Simulation summary

3C-SiC, Er dopant on a Si site (Er_Si), charge -1, no free-carrier scattering, 1e20 defects/cm³ by PBEsol (partly with r2SCAN force constants) + T-matrix and Boltzmann transport (remark: the same calculation in r2SCAN missed its lab check on dopants that give free carriers; from a small supercell, whose images affect the defect strongly) → mean phonon-defect scattering rate from the mass change alone (2 THz) 2.9 ns⁻¹, mean phonon-defect scattering rate from the mass change alone (3 THz) 35 ns⁻¹, mean phonon-defect scattering rate from the mass change alone (4 THz) 520 ns⁻¹, mean phonon-defect scattering rate from the mass change alone (6 THz) 130 ns⁻¹, mean phonon-defect scattering rate from the mass change alone (8 THz) 67 ns⁻¹, mean phonon-defect scattering rate from the mass change alone (12 THz) 67 ns⁻¹